HSE06 ΔSCF on r2SCAN+rVV10 geometries run on α-cristobalite SiO2(101) surface with 4.9 single silanol groups per nm², N atom (in a molecule with no bond to the surface; bonded to 2 C and Si; accepting an H bond from O) of intact adsorbed SiH3(NMe2), coverage 0.61 per nm² (remark: not checked against measurements) finished: core-level N 1s binding-energy shift (relative to N bonded to 2 C and Si in gaseous SiH3(NMe2)) = 0.45 eV
HSE06 run on V_O with 2 added H near the a-HfO2/a-SiO2 interface, 2.7 Å into the amorphous HfO2 from interface 1 (remark: one site in one model; not checked against measurements) finished: dissociation energy into 2 separate interstitial H atoms 3.8 Å into amorphous HfO2 (positive if bound), Fermi level at the conduction band minimum of amorphous HfO2 = 0.27 eV
r2SCAN+rVV10 run on CuInP2S6-type CuInP2Se6 monolayer, at -2% biaxial strain, relaxed from a polar start, dipole pointing up (remark: not checked against measurements) finished: shortest In–Se interatomic distance for In with 6 neighbours = 2.69 angstrom, max. In-Se distance (In CN = 6) = 2.82 angstrom, Cu–Se distance at Cu with 3 neighbours = 2.32 angstrom
r2SCAN on HSE06 geometries run on monoclinic ZrO2 [P21/c], Pd on Zr's site, charge +1, spin 1/2, about C1 symmetry, nucleus: Pd with 6 O at 1.94 to 2.11 Å, part of the defect, 2.0 Å from the atom with the most spin (remark: transition-metal guests' couplings missed their lab check; a lower, rearranged state exists; the orbital term is left out, and may be large) finished: ¹⁰⁵Pd axial hyperfine constant b (with A∥ = a + 2b) = 6.44 MHz